Calculated properties

r2SCAN on r2SCAN+rVV10 geometries predicts that a surface W atom (bonded to H, O and 10 W, and to O of the adsorbate; 1.1 Å below the adsorbate-free surface's top heavy atom) beside the adsorbed product of the step MeOH → OMe* + H* (MeOH dissociates at a bond to H) on W(110), with half a layer of O in threefold hollows (2×1) (coverage 0.88 per nm²) (remark: the product may have lower forms) has a ground-state Bader charge of W of 0.73 e and a W Bader charge (core-hole state, incl. hole charge) of 0.17 e.